Computed values

As dangling bond (backed by one Al, one Ga and one In) with S in place of the As near the interface of Al2O3 on As-terminated In0.5Ga0.5As(001), 1.1 Å into the In0.5Ga0.5As from interface 1, the upper As-terminated (001) face of In0.5Ga0.5As against Al2O3
functional: HISS
remark: one site in one model; not checked against measurements
passivation reaction energy (negative if exothermic) exchanging atoms with orthorhombic S8 and grey As (Fermi level at mid-gap of In0.5Ga0.5As): -1.28 eV